[PBEsol ΔSCF on r2SCAN+rVV10 geometries] clean Mo(110), surface Mo atom (bonded to 10 Mo, and to Zn of the adsorbate; level with the adsorbate-free surface's top heavy atom; one of 4 alike) beside the adsorbed product of the step ZnEt* → Zn* + Et* (earlier: ZnEt2 dissociates at its bond to Et), coverage 0.89 per nm² (remark: its lab check passed, but had no case like this; the product may have lower forms): E_B(Mo 3d5/2) (E_F = 0, calibrated to one experimental line) = 227.59 eV, ΔBE(Mo 3d5/2) vs. the substrate peak = -0.31 eV
[r2SCAN+rVV10] clean Ru(0001), (cyclopentadienyl)trimethoxohafnium adsorbed on a full inhibitor layer of acetic acid (bound by AcOH → C2H3O2* + ½ H2; 7.6 per nm²), 1.57 nm² cell: shortest hafnium–hydrogen distance, from the molecule to an inhibitor = 3.32 Å, Δz of the precursor's Hf from the undisturbed layer's top heavy atom, positive above it = 3.7 Å, adsorbate net charge from Bader analysis = 0.00 e
[r2SCAN+rVV10//rev-vdW-DF2] adlayer of TaCp on Al-terminated Al3Ta(110), 1.86 nm² cell (remark: not checked against measurements; lies above a mixture of thinner and denser layers in rev-vdW-DF2; the program warned about an electronic state): integral formation energy per adsorbate at 3.2 nm⁻², Ta(s)/CH4(g)/H2(g) references = 5.53 eV
[RPBE-D3//r2SCAN+rVV10] AlMe2Cl adsorbed on GaAs(110), with one OH on each top Ga and one H on each top As, coverage 0.74 per nm², intact (remark: not checked against measurements; the surface is metastable, as it has a lower form; at best metastable, as a reacted form is lower in r2SCAN+rVV10): adsorption energy referenced to ½ [Me2AlCl]2 = -1.09 eV
[LAK ΔSCF on r2SCAN geometries] amorphous InGaZnO4 of low density (4.75 g/cm³), In atom (neighbours O at 2.08, 2.08, 2.12, 2.24, 2.28 and 2.39 Å; nearest metal Ga at 3.01 Å), defect-free, quenched sample 2 (remark: not checked against measurements; a learned potential made the glass): In 3d core-level binding energy shift relative to the In average in the defect-free film = -0.51 eV
[r2SCAN on r2SCAN+rVV10 geometries] gaseous methanesulfonic acid (MeSO3H), C atom (bonded to 3 H and S), isolated molecule: Bader atomic charge q(C) in the electronic ground state = -0.16 e, final-state partial charge on C from Bader analysis, including the charge of the core hole = -1.18 e
[ωB97M-V/SMD//B3LYP-D4 with 12 explicit outer waters] [Cu(C2H4NO2)(H2O)4]⁺ dissolved in water, octahedral, doublet, ligand bound by 1 amine N and 1 carboxyl O; ligand, in any protonation state: glycinate: total IAO charge on the outer water molecules = 0.22 e
[HSE06] rhombohedral AlF3, W incorporated on the Al sublattice (W_Al): d_NN(W–F) at q = 0 = 2.01 Å, W off-site displacement, q = 0 = 0.01 Å, d_NN(W–F) at q = -2 = 1.94 Å, W off-site displacement, q = -2 = 0.84 Å
[r2SCAN+rVV10] bare α-quartz SiO2(0001), closed by siloxane bridges, band of the umbrella of CH3 bonded to C (mixed with the wag of CH2 bonded to C and N; 4 modes per cell) at the reacting site after the step Hf(NEtMe)4 → Hf(NEtMe)3* + NEtMe*, 1.4 nm² cell (remark: such values missed their lab check in r2SCAN+rVV10; the product may have lower forms): ν̃_harm of the band's lowest-wavenumber component = 1380 cm-1, harmonic wavenumber of the highest mode in the band = 1404 cm-1
[TASK on r2SCAN geometries] selenium-doped InAs (F-43m) with a dopant concentration of 6.6×10²⁰ atoms/cm³ (3.7% of the arsenic replaced), periodic array of neutral dopants, at the undoped r2SCAN+rVV10 lattice, no spin-orbit coupling (remark: the same calculation in HSE06 missed its lab check): calculated bandgap shift of the undoped host with the same number of added electrons and a uniform compensating background = -0.023 eV
[r2SCAN+rVV10] Co(0001) carrying one adatom, reaction Co(CO)2* + CO(g) → Co(CO)3* at the added Co atom (originally bonded to 3 Co), 1.31 nm² cell (remark: not checked against measurements; a state may be metastable): reaction energy of the ligand's uptake = -1.18 eV
[transition-state theory on r2SCAN+rVV10] model Ru native oxide: disordered RuO2 overlayer on Ru(0001), 3.8 OH per nm², HfCl4 adsorbed on a full inhibitor layer of bis(dimethylamino)dimethylsilane (bound by SiMe2(NMe2)2 + H* → SiC4H12N* + C2H7N; 1.9 per nm²), 1.57 nm² cell, gas at 10 Pa (remark: not checked against measurements; one patch of a glass that a learned potential made; with estimated vibrations): log10 of the equilibrium site occupancy (fraction of sites) by the intact molecule at 250 °C, neglecting reactions = -8.5
[PBE0-D3(BJ)/SMD//B3LYP-D4 with 12 explicit outer waters] the aqueous equilibrium [Al(H2O)6]³⁺ + C5HF6O2⁻ ⇌ [Al(C5HF6O2)(H2O)4]²⁺ + 2 H2O, ligand, in any protonation state: hexafluoroacetylacetonate (remark: the same calculation in ωB97M-V/SMD missed its lab check; the method's mean absolute error on like measurements is 2.2 log units): log stability constant (log₁₀ K) at 25 °C = 5.8
[HSE06 ΔSCF on r2SCAN+rVV10 geometries] monoclinic HfO2(-111) hydroxylated to 2.3 bridged and 2.3 terminal OH groups/nm², C atom (in C9H21O3Ti; bonded to H, O and 2 C; one of 3 alike) of the adsorbed product of the step O-H* + Ti(OiPr)4 → O-Ti(OiPr)3* + iPrOH, coverage 0.76 per nm² (remark: not checked against measurements; the product may have lower forms): core-level C 1s binding-energy shift (relative to C bonded to H, O and 2 C in gaseous Ti(OiPr)4) = -0.42 eV
[HSE06] c-BN, B on the N site (B_N), in its lowest form at each charge (remark: not checked against measurements): formation energy relative to the unstrained crystal at -1.5% hydrostatic volume strain, charge -1, Fermi energy at the valence band edge = 181 meV, formation energy relative to the unstrained crystal at +1.5% hydrostatic volume strain, charge -1, Fermi energy at the valence band edge = -180 meV, formation energy shift for q = -1 at E_F = E_V under -2% in-plane biaxial strain on (001), energetically preferred orientation = 149 meV, formation energy shift for q = -1 at E_F = E_V under +2% in-plane biaxial strain on (001), energetically preferred orientation = -674 meV, formation enthalpy change of the defect in charge state -1 with uniaxial loading along [110] to +1% strain, preferred orientation, Fermi energy at the valence-band edge = -166 meV
[PBEsol] TiO2 in the anatase structure, (001) film at +3% biaxial strain, space group P41212 (remark: not checked against measurements): lowest optical phonon frequency ω(Γ) for the 24-atom cell with no LO-TO correction = 45 cm-1, highest optic-mode wavenumber at the Brillouin-zone centre (cell of 24 atoms, LO–TO splitting omitted) = 758 cm-1
[transition-state theory on rev-vdW-DF2//r2SCAN+rVV10] otherwise H-covered Si(001)-2×1, reaction SiH2Cl* + H* → SiH2* + HCl(g) (elimination from an adsorbed fragment; the group's Cl leaves with the other site's H) at the two atoms of one dimer (Ge-SiH2Cl and Ge-H), 2.36 nm² cell (remark: not checked against measurements; a lower path may exist): log k (base 10, s⁻¹) relative to the beginning of the reaction pathway, T = 400 °C = -5.3, log k (base 10, s⁻¹) relative to the beginning of the reaction pathway, T = 600 °C = -0.9, log k (base 10, s⁻¹) relative to the beginning of the reaction pathway, T = 800 °C = 1.8, log k (base 10, s⁻¹) relative to the beginning of the reaction pathway, T = 1000 °C = 3.7
[HSE06 on r2SCAN geometries] amorphous gallium zinc oxide with an atomic Ga:Zn ratio of 5:1, Ga atom (bonded to 5 O at 1.85 to 2.09 Å), defect-free, quenched sample 2 (remark: such values missed their lab check; a learned potential made the glass): quadrupole interaction constant C_Q of the ⁷¹Ga nucleus = -24.4 MHz
[BEEF-vdW on rescaled rev-vdW-DF2 geometries] ruthenium replacing one host atom in the outermost plane of the tungsten (100) surface (remark: the same calculation in rev-vdW-DF2 missed its lab check on pure metals): formation energy of substitutional Ru on the W site (referenced to the elemental solids) = -0.70 eV, E_seg (vs. equivalent site 4.6 Å deep, negative when this site is preferred) = -1.27 eV
[r2SCAN+rVV10] GaN(11-20) (clean surface), reaction AlCl3(g) → AlCl2* + Cl* (dissociative adsorption; AlCl2 goes to the N atom and Cl to the Ga atom) at two bonded surface atoms (bare Ga and bare N), 1.14 nm² cell: Δμ_z per cell at the TS relative to the surface before reaction (z along the outward normal) = -0.21 e Å, change in the cell's outward dipole (with the products adsorbed, from the surface before the step) = -0.35 e Å
[r2SCAN+rVV10//rev-vdW-DF2] oxygen adatom layer on the RhAl(110) surface exposing both aluminum and rhodium, 1.01 nm² cell (remark: not checked against measurements): adlayer formation energy per adsorbate at 1.0/nm², with gas-phase O2 as the reference state = -3.08 eV, adlayer formation energy per adsorbate at 4.0/nm², with gas-phase O2 as the reference state = -3.28 eV, adlayer formation energy per adsorbate at 5.9/nm², with gas-phase O2 as the reference state = -3.20 eV, adlayer formation energy per adsorbate at 7.9/nm², with gas-phase O2 as the reference state = -3.17 eV
[rev-vdW-DF2//r2SCAN+rVV10] MgCl2(10-14) slab, reaction Mg* + Cl* + Hhfac(g) → Mg(hfac)* + HCl(g) at a top Mg atom (originally bonded to 5 Cl), 1.56 nm² cell (remark: not checked against measurements): reaction energy of the ligand's uptake = 0.08 eV
[HSE06 on r2SCAN+rVV10 geometries] vdW heterojunction of 1L SnS2 on 1L GaS with antiparallel AbbA-CbA stacking order, sites lettered from the bottom, anions in capitals, strained to a common lattice (remark: not checked against measurements): calculated energy gap = 1.78 eV
[PBEsol] CdI2-type HfTe2 (remark: without dispersion, so weakly bound layers or chains may lie too far apart; the lattice has imaginary phonons at 295 K in one or more functionals): cell parameter a = 3.876 Å, cell length c = 6.635 Å; vs observed: a = 3.949, c = 6.651 Å (octahedral coordination)
[ωB97M-V//r2SCAN+rVV10] AlMe3 adsorbed on fluorinated α-Al2O3(0001), with 15.3 bridging F per nm², coverage 0.73 per nm², intact (remark: not checked against measurements): adsorption energy referenced to ½ (AlMe3)2 = 0.06 eV
[ωB97M-V//ωB97X-D3(BJ)] gaseous BMeCl2, name: dichloro(methyl)borane (remark: not checked against measurements; the ion is at best metastable): adiabatic electron affinity (AEA) = -0.05 eV, vertical photodetachment energy of the anion = 1.04 eV
[r2SCAN+rVV10] wurtzite AlN with B on 20.8% of the cation sites, stress-free, one quasi-random Al38B10N48 cell: mean Al charge state from Bader partitioning, positive for electron loss = 2.50 e, mean B charge state from Bader partitioning, positive for electron loss = 2.19 e, mean N charge state from Bader partitioning, positive for electron loss = -2.44 e
[one-shot HSE06 on r2SCAN+rVV10 orbitals and geometries] a free-standing (101) film of 6 cation layers cut from tetragonal (P42/nmc) HfO2, indexed on a 3.6 × 3.6 × 5.2 Å cell, bare, doped with 1 Be for Hf and 1 O vacancy per 45 Å² cell, dopants in the middle layers (remark: not checked against measurements; the doped film is only metastable; the k-mesh can miss a band edge): surface ionization potential on the side where the vacuum level lies higher = 7.90 eV, ionization energy of the surface with the lower vacuum level = 7.52 eV, electron affinity χ on the side with the higher vacuum level = 2.41 eV, depth of the conduction band minimum below the lower of the two surface vacuum levels = 2.03 eV, calculated energy gap (counting any surface states) = 5.49 eV
[ωB97X-D3(BJ)] reaction of MoOCl3 with Si2H6 to form MoO(SiH3)Cl2 and SiH3Cl in the gas phase: reacting Mo-Cl bond length in reactant 1 = 2.24 Å, Mayer bond order of the first reactant's reacting molybdenum–chlorine bond = 1.09, Hirshfeld charge q_Mo in reactant 1 = 0.76 e, Si–Si distance of the second reactant's reacting bond = 2.33 Å, Mayer bond order of the reactive silicon–silicon bond in reactant 2 = 0.95, reaction-site Si charge in the second reactant from Hirshfeld population analysis = 0.2 e
[r2SCAN] wurtzite AlN (P63mc), Ge on Al's site next to Si on Al's site, in its lowest form at each charge (remark: not checked against measurements): V_rel (q = -2, E_F = VBM) = 11.7 Å^3, relaxation volume at charge -2, Fermi level at the bottom of the conduction band = -1.8 Å^3, slope of defect formation energy vs. (001) biaxial tensile strain, charge state -2, Fermi level at VBM = -285 meV/%, strain derivative of the defect formation energy for uniaxial stress along [100] (tensile strain positive), charge state -2, E_F at the VBM, minimum over defect orientations = -113 meV/%, max ∂E_form/∂ε for [100] uniaxial stress, tension positive, maximum taken over orientations, charge state q = -2, ε_F = VBM = -79 meV/%
[ωB97M-V//PBE0-D3(BJ)] gas-phase reaction TaCl4(NHiPr) → TaCl4(NH2) + propene (remark: not checked against measurements): ΔH‡_298K for a single step = 225.5 kJ/mol, one-step Gibbs energy of the transition state relative to the reactants at 298 K and 1 bar = 222 kJ/mol, one-step Gibbs energy of the transition state relative to the reactants at 500 K and 1 bar = 219 kJ/mol, one-step Gibbs energy of the transition state relative to the reactants at 700 K and 1 bar = 216 kJ/mol
[LAK] tetragonal Ni2BaAs2 (I4/mmm), r2SCAN structure: a-axis ρ₀λ figure of merit in the constant-mean-free-path approximation = 9.00 ×10⁻¹⁶ Ω m², product of bulk resistivity and electron mean free path for current along c, with constant mean free path = 30.4 ×10⁻¹⁶ Ω m², resistivity × mean free path (constant MFP, based on direction-averaged conductivity) = 11.8 ×10⁻¹⁶ Ω m²